Computed values

bare Ir(111), surface Ir atom (bonded to 9 Ir, and to N of the adsorbate; 0.1 Å above the adsorbate-free surface's top heavy atom) beside intact adsorbed N2O, coverage 0.98 per nm² | r2SCAN ΔSCF on r2SCAN+rVV10 geometries (remark: at best metastable, as a reacted form is lower) | Ir 4f7/2 BE (vs. E_F, one-point calibration to experiment) 60.76 eV | Ir 4f7/2 chemical shift referenced to the substrate's own Ir 4f7/2 line -0.05 eV | initial-state contribution to the substrate-referenced iridium 4f7/2 binding-energy shift -0.11 eV | screening component of the substrate-referenced iridium 4f7/2 binding-energy shift 0.06 eV